DFT results

We ran r2SCAN on YCo2RhSi2 [Imma] and found that its magnetic moment per atom is 0.00 μB per atom.